Simulation summary

At the hybrid DFT (HSE06) level, the H interstitial adjacent to the Fe interstitial in diamond cubic Si (charge +2, spin 3/2, about Cs symmetry, nucleus: Si with 4 Si at 2.35 to 2.39 Å and 1 Fe at 2.81 Å, 2.81 Å from the atom with the most spin) (remark: the isotropic part lacks core polarization) shows a smallest-magnitude principal value of the ²⁹Si hyperfine tensor of -2.30 MHz, an intermediate-magnitude principal value of the ²⁹Si hyperfine tensor of -3.89 MHz and a largest-magnitude principal value of the ²⁹Si hyperfine tensor of -4.90 MHz.